When MgAuZn2Se4 [I-42m] (+1.2% biaxial strain in the (001) plane) is calculated with HSE06, the electronic DOS in a window of about ±0.2 eV centered on the Fermi energy is 0.558 states/eV per atom, the strain energy is 1.202 meV per atom and the average in-plane stress (tensile positive) is 0.574 GPa. When Ta₂V₃ intermetallic [Fmmm] is calculated with r2SCAN, the electronic DOS in a window of about ±0.2 eV centered on the Fermi energy is 1.314 states/eV per atom. When Zr4Mo [I4/m] is calculated with r2SCAN+rVV10, the electronic DOS in a window of about ±0.2 eV centered on the Fermi energy is 1.170 states/eV per atom. When LaRhP (lanthanum rhodium phosphide) [I4₁md] (ε = -2.4% along [110], all other strain components zero) is calculated with r2SCAN, the electronic DOS in a window of about ±0.2 eV centered on the Fermi energy is 0.503 states/eV per atom, the strain energy is 6.687 meV per atom and the uniaxial stress (tension positive) is -4.529 GPa. We ran HSE06 on VRuCoSi₃ (vanadium ruthenium cobalt silicide) [R3m] (-1% (0001) biaxial strain) and found that its electronic DOS in a window of about ±0.2 eV centered on the Fermi energy is 0.368 states/eV per atom, its strain energy is 2.937 meV per atom and its average in-plane stress (tensile positive) is -3.499 GPa. When MgLa3O [Pm-3m] is calculated with r2SCAN (remark: doubtful), the electronic DOS in a window of about ±0.2 eV centered on the Fermi energy is 0.657 states/eV per atom. When Ba₂Ga₃Al intermetallic [Cm] is calculated with r2SCAN, the electronic DOS in a window of about ±0.2 eV centered on the Fermi energy is 0.439 states/eV per atom. We ran PBEsol on V₇Mo intermetallic [I4/mmm] and found that its electronic DOS in a window of about ±0.2 eV centered on the Fermi energy is 1.524 states/eV per atom, its G_Hill is 37.15 GPa, its isotropic Young's modulus in the Voigt–Reuss–Hill (VRH) scheme is 105.2 GPa, its C11 is 253.2 GPa, its C12 is 214.6 GPa and its C13 is 152.0 GPa. We ran PBEsol on Ti2Ru [I4/mmm] and found that its electronic DOS in a window of about ±0.2 eV centered on the Fermi energy is 0.989 states/eV per atom, its Fermi-surface average of vF is 3.116 10⁵ m/s, its bare in-plane plasma frequency ωp,ab is 5.225 eV, its ωp ∥ c is 3.207 eV, its orientationally averaged ρλ figure of merit is 8.603 10⁻¹⁶ Ω m² and its basal-plane resistivity scaling figure of merit (ρ0λ) is 6.831 10⁻¹⁶ Ω m². When CoRu₇ intermetallic [Fm-3m] is calculated with LDA, the electronic DOS in a window of about ±0.2 eV centered on the Fermi energy is 0.960 states/eV per atom. We ran HSE06 on Lu₂PdAg intermetallic [P4/mmm] (uniaxial [110] strain of +1.5%) (remark: doubtful) and found that its electronic DOS in a window of about ±0.2 eV centered on the Fermi energy is 0.509 states/eV per atom and its Fermi-surface average of vF is 7.365 10⁵ m/s. When NbTiGe₂ (niobium titanium germanide) [P2/m] is calculated with r2SCAN+SOC, the electronic DOS in a window of about ±0.2 eV centered on the Fermi energy is 0.490 states/eV per atom and the Fermi-surface average of vF is 4.692 10⁵ m/s. We ran LDA on Pt2Mo-type Ni₂V [Immm] (-1.6% (001) biaxial strain) and found that its electronic DOS in a window of about ±0.2 eV centered on the Fermi energy is 0.810 states/eV per atom and its Fermi-surface average of vF is 3.625 10⁵ m/s. When Cu3Au-type Ir₃Ti (at a pressure of 5 GPa) is calculated with PBEsol, the electronic DOS in a window of about ±0.2 eV centered on the Fermi energy is 0.649 states/eV per atom and the Fermi-surface average of vF is 5.018 10⁵ m/s. We ran PBEsol on ScMoSnN (scandium molybdenum tin nitride) [P-6m2] and found that its electronic DOS in a window of about ±0.2 eV centered on the Fermi energy is 0.412 states/eV per atom, its G_Hill is 73.01 GPa, its isotropic Young's modulus in the Voigt–Reuss–Hill (VRH) scheme is 188.8 GPa, its C11 is 240.0 GPa, its C12 is 106.4 GPa and its C13 is 101.4 GPa. When Cu2TiP2 [P-3m1] is calculated with vdW-DF3-opt2, the electronic DOS in a window of about ±0.2 eV centered on the Fermi energy is 0.213 states/eV per atom.